{"formula": "P6_3/mcm Y5Ge3 (10-10) deposited on R-3c AlF3 (11-20)", "xc": "r2SCAN+rVV10", "shortest interatomic distance across the interface [Å]": 2.19, "interface dipole [eV]": -2.63}
{"formula": "Si (111)–ScSi interface, with segregated Sn", "xc": "DFT (r2SCAN)", "interfacial energy per unit area (γ_int) [J m-2]": 1.04}
{"formula": "3C-SiC (110)–PdCu3 interface", "xc": "r2SCAN with HSE06 band edges", "remark": "this method failed its lab check", "E_c − E_F at the interface [eV]": 0.56, "E_F − E_v at the interface [eV]": 1.66}
{"formula": "CdTe (110)–Ti interface", "xc": "DFT (r2SCAN)", "interfacial energy per unit area (γ_int) [J m-2]": -0.15}
{"formula": "Pt(001) on ZnF2(110) (rutile structure)", "xc": "r2SCAN+rVV10", "remark": "this method failed a lab check: a work of adhesion's change between two substrates", "separation work [J m-2]": 0.69, "metal–substrate work of adhesion W_a (not exceeding 2σ_metal) [J m-2]": 0.69, "equilibrium contact angle [degrees]": 137}
{"formula": "α-Ga2O3 (11-20)–V interface", "xc": "DFT (r2SCAN)", "interfacial energy per unit area (γ_int) [J m-2]": -4.31}
{"formula": "R-3m NaInS2(10-14) on Cmc21 SrBi2Ta2O9(100)", "xc": "r2SCAN+rVV10 with HSE06 band edges", "valence band step from SrBi2Ta2O9 to NaInS2 [eV]": 1.22, "conduction band step from SrBi2Ta2O9 to NaInS2 [eV]": 0.29}
{"formula": "N-ended tungsten carbide-type TaN (10−12) with a Cd (0001) overlayer", "xc": "r2SCAN+rVV10", "separation work [J m-2]": 0.98, "metal–substrate work of adhesion W_a (not exceeding 2σ_metal) [J m-2]": 0.92, "equilibrium contact angle [degrees]": 0, "interfacial distance [Å]": 1.99}
{"formula": "Pm-3m HfRu (111) deposited on Pnma Sb2Se3 (100)", "xc": "r2SCAN+rVV10", "remark": "this method failed a lab check: work of separation", "ideal work of separation (W_sep) [J m-2]": 2.67}
{"formula": "AlN/In0.0625Al0.3125Ga0.625N, coherently strained to (0001)-oriented AlN", "xc": "HSE06 + spin-orbit coupling", "conduction band step from AlN to In0.0625Al0.3125Ga0.625N [eV]": -1.321, "theoretical energy gap of AlN [eV]": 5.636, "theoretical energy gap of In0.0625Al0.3125Ga0.625N [eV]": 3.523}
{"formula": "a-La0.7Hf0.3O1.41N0.16 on 4H-SiC", "xc": "r2SCAN with hybrid band edges", "remark": "a learned potential made the glass", "valence-edge offset (hole barrier) [eV]": 0.864}
{"formula": "Pm-3m Cu3Au (110) deposited on I4/mmm CsAuCl3 (112)", "xc": "r2SCAN+rVV10", "remark": "this method failed a lab check: work of separation", "ideal work of separation (W_sep) [J m-2]": 1.64}